First-principles data

NiRuGe₂ (space group P2₁) was studied in r2SCAN meta-GGA (remark: doubtful), where its average DOS within approximately ±0.2 eV of the Fermi level equals 0.177 states/eV per atom.
hexagonal VSi₂ was studied in r2SCAN meta-GGA, where its average DOS within approximately ±0.2 eV of the Fermi level equals 0.556 states/eV per atom.